hydroxylated anatase TiO2(001), with 4.7 terminal OH per nm², surface Ti atom (bonded to 5 O, and to N of the adsorbate; 1.6 Å below the adsorbate-free surface's top heavy atom) beside intact adsorbed trisilylamine, coverage 0.78 per nm² by HSE06 ΔSCF on r2SCAN+rVV10 geometries (remark: its lab check passed, but had no case like this; the real surface's full reconstruction is left out; less sure for a transition metal in a compound) → XPS chemical shift of Ti 2p3/2 from the substrate component -0.17 eV
bare m-HfO₂(-111), reaction BCl3 → BCl2* + Cl* (dissociative adsorption), 1.31 nm² cell by r2SCAN+rVV10 → equilibrium length of the product's newly created B-O bond 1.32 Å, equilibrium length of the product's newly created Cl-Hf bond 2.44 Å
the reaction N2H4* → NH2NH* + H* on Ir(211) precovered with 12.8 F per nm², 1.09 nm² cell by optB88-vdW//rev-vdW-DF2 (remark: the same calculation in rev-vdW-DF2 missed its lab check on clean surfaces' barriers; the layer rearranges into a higher form than its reference, and a lower one may exist) → Ea from the adsorbed reactant 1.80 eV
F- and NH-terminated amorphous Si₃N₄ (4.3 and 4.3 per nm², respectively), surface Si atom (bonded to F and 3 N; 1.7 Å below the adsorbate-free surface's top heavy atom) beside adsorbed atomic O, coverage 0.86 per nm² by PBEsol ΔSCF on r2SCAN+rVV10 geometries (remark: its lab check passed, but had no case like this; one small patch, and a learned potential made the glass; the surface is metastable, as it has a lower form; a bond of the surface opens) → Si 2p3/2 binding energy (referenced to the vacuum level of the adsorbate-free surface, calibrated to one measured line) 107.36 eV, XPS chemical shift of Si 2p3/2 from the substrate component 0.50 eV
amorphous In-Ga-O with In:Ga = 1:1, O atom (neighbours In at 2.06 Å (which has 5 O), In at 2.10 Å (5 O), In at 2.17 Å (5 O); 2.94 Å from the defect) at interstitial H (charge -1; as H on metal; nearest metals In at 1.8 Å, In at 2.0 Å, Ga at 3.1 Å, Ga at 3.5 Å and Ga at 3.7 Å) by HSE06 ΔSCF on r2SCAN geometries (remark: not checked against measurements; a learned potential made the glass; usually not the lowest form at this charge; without the cell's charged background, about 0.2 eV higher per unit of positive charge) → O 1s core-level shift (CLS) from the mean O binding energy in the pristine film -0.22 eV
•Ga≡N3 defect near the interface of SiO₂ on polar-face GaN, 0.7 Å into the GaN from interface 1, the Ga face, (0001), of GaN against SiO2, total charge 0, reaction: Ga-Cl + H2O → Ga-OH + HCl by r2SCAN + transition-state theory with a kT/h prefactor (remark: one path at one site in one model; not checked against measurements) → lg(kf/s⁻¹), ZPE-corrected, at 125 °C -11.3, lg(kf/s⁻¹), ZPE-corrected, at 400 °C -1.2, log10 kr (s⁻¹, ZPE-corrected, T = 125 °C) 8.1, log10 kr (s⁻¹, ZPE-corrected, T = 400 °C) 10.3
tetragonal (P42/nmc) ZrO2 with Tm on 18.8% of the cation sites and compensating vacancies on 4.69% of the O sites, stress-free, one quasi-random Zr26Tm6O61 cell by DFT (PBEsol) (remark: the same calculation in r2SCAN+rVV10 missed its lab check; the polar phase is strongly distorted; nearer to cubic than to tetragonal) → ΔE vs. Pca2_1 -64.8 meV per formula unit
reaction TiCpCl3* + Si* → TiCpCl2* + SiCl* on Si-terminated TiSi(210) (axes b < c < a) by harmonic transition-state theory on rev-vdW-DF2 (remark: this method missed its lab check on barriers; the saddle is only one stage's, and another may be higher; DFT didn't follow the whole path) → log10(kf/s⁻¹) at 200 °C, per site at unit coverages 6.0, log10(kf/s⁻¹) at 300 °C, per site at unit coverages 7.1, log10(kf/s⁻¹) at 400 °C, per site at unit coverages 7.9, log10 of the reverse rate constant in s⁻¹ at 300 °C, per site at unit coverages 4.9
gaseous BMe2(Me-amd), name: (N,N'-dimethylacetamidinato)dimethylborane by CCSD(T)//ωB97X-D3(BJ) (remark: not checked against measurements; the ion is at best metastable) → anion vertical electron detachment energy (VEDE) 0.45 eV
step H₂O* → OH* + H* on COD-precovered Ru(0001) (1.3 COD/nm²), 1.59 nm² cell, cod: 1,5-cyclooctadiene by optB88-vdW//rev-vdW-DF2 (remark: not checked against measurements) → reaction energy with each species adsorbed separately -0.48 eV
(110) surface of ZnF₂, top Zn atom (originally bonded to 5 F) carrying 1 CH3COO (the surface has 1 F fewer), 1.65 nm² cell by r2SCAN+rVV10 → q_Bader(Zn) 1.51 e, total Bader charge of the ligands -0.67 e, Δz(Zn), outward positive 0.15 Å, shortest bond length between the Zn atom and the surface 2.04 Å, remaining back-bond count of the Zn atom to the surface 5
bare rutile GeO2(110), etch step *Ge + *OH + HCl(g) → *Ge-Cl + H2O(g) (HCl turning OH into H2O; once the site has reacted with 1 HCl), 1.07 nm² cell by HSE06-D3(BJ)//r2SCAN+rVV10 (remark: sensitive to the slab's thickness) → E_LUMO of the reacted slab (E_vac = 0, any gas product removed) -6.03 eV
a 2-atom Ru cluster on Si(100)-(2×1), with one H on each dimer atom, lowest form found, including any reaction with the surface by rev-vdW-DF2 (remark: the same calculation in r2SCAN+rVV10 missed its lab check; an atom lies within the surface; the lowest form lies wholly beneath the top layer; it reacts with the surface, and a lower structure may well be missing) → energy released per atom when isolated adatoms aggregate into the cluster (positive if exothermic) 0.42 eV, energy per atom relative to the bulk metal 1.53 eV
Al(CH₃CH(CH₂)CH₃)2* + NiCl₂* → Al(CH₃CH(CH₂)CH₃)2Cl* + NiCl* on the Al-terminated NiAl(100) surface by harmonic transition-state theory on r2SCAN+rVV10//rev-vdW-DF2 (remark: the same calculation in rev-vdW-DF2 missed its lab check on barriers) → log10(kf/s⁻¹) at 200 °C, per site at unit coverages 5.4, log10(kf/s⁻¹) at 300 °C, per site at unit coverages 6.7, log10(kf/s⁻¹) at 400 °C, per site at unit coverages 7.6, log10 of the reverse rate constant in s⁻¹ at 300 °C, per site at unit coverages 8.1
Os (osmium) [P6₃/mmc, No. 194], N bound to a monovacancy, vacancies in equilibrium, under 1 bar of N2, if no compound forms by PBEsol on rescaled r2SCAN geometries (remark: not checked against measurements) → log10 of the nitrogen solubility (atoms per host atom) at 100 °C -62.4, log10 of the nitrogen solubility (atoms per host atom) at 400 °C -36.5, log10 of the nitrogen solubility (atoms per host atom) at 800 °C -24.4
BP (F-43m) at a substitutional Te doping level of 6.7×10²⁰ cm⁻³ (P-site dopant fraction x = 1.56%), periodic array of neutral dopants, at the undoped r2SCAN lattice, no spin-orbit coupling by r2SCAN meta-GGA (remark: the same calculation in HSE06 missed its lab check) → rigid-band electron optical effective mass of the undoped host at equal carrier density 0.376 mₑ, unscreened Drude plasma frequency of the pure host with equivalent rigid-band electron doping 1.57 eV